Simulation summary

When Br4Cl2NaTeTl (C2, no. 5) is calculated with rSCAN (remark: doubtful: it includes the strain energy of another functional's geometry), the energy of formation is -1.01 eV per atom.
We ran PBEsol on InLa3O (P4/mmm, no. 123) and found that its energy of formation is -1.36 eV per atom.
We ran LDA on CsRbSe (P4/nmm, no. 129) (remark: doubtful: it includes the strain energy of another functional's geometry) and found that its energy of formation is -1.02 eV per atom.
When ordered Ba0.75Ca0.25Se (Cmmm, no. 65) is calculated with HSE06, the energy of formation is -2.23 eV per atom.